First-principles data

α-cristobalite SiO2(101) with 4.9 single silanols per nm², Cu atom (in C5H7CuO2; bonded to 2 O, and to O of the surface) of the adsorbed product of the step O-H* + Cu(acac)2 → O-Cu(acac)* + Hacac, coverage 0.61 per nm²
functional: PBEsol ΔSCF on r²SCAN+rVV10 geometries
remark: not checked against measurements; the product may have lower forms; less sure, as electrons probably drifted into a level that the hole pulls down; about the mean of a spin-split line; less sure for a transition metal in a compound
core-level Cu 2p3/2 binding-energy shift (relative to Cu bonded to 2 O and 2 C in gaseous Cu(hfac)(vtms)): -0.61 eV

pristine Cu₂O (111) facet, surface Cu atom (bonded to H and O; 0.8 Å below the adsorbate-free surface's top heavy atom) beside reacted trisilylamine (split into H8NSi3 (on Cu and O) and H (on Cu)), coverage 0.81 per nm²
functional: r²SCAN ΔSCF on r²SCAN+rVV10 geometries
remark: its lab check passed, but had no case like this; another termination may be more stable; the surface is metastable, as it has a lower form; other products may be lower; less sure for a transition metal in a compound
ΔBE(Cu 2p3/2) vs. the substrate peak: 0.12 eV
initial-state component of the Cu 2p3/2 binding energy shift with respect to the substrate line: -0.65 eV
Cu 2p3/2 XPS shift due to final-state effects, measured from the substrate's own peak: 0.77 eV

clean W(110) surface, Cu atom (in C5H7CuO2; bonded to 2 O, and to 2 W of the surface) of the adsorbed product of the step Cu(acac)2 → Cu(acac)* + acac*, coverage 0.88 per nm²
functional: RPBE ΔSCF on r²SCAN+rVV10 geometries
remark: not checked against measurements; the product may have lower forms; less sure for a transition metal in a compound
core-level Cu 2p3/2 binding-energy shift (relative to Cu bonded to 2 O and 2 C in gaseous Cu(hfac)(vtms), after adding the adsorbate-free surface's work function): -2.39 eV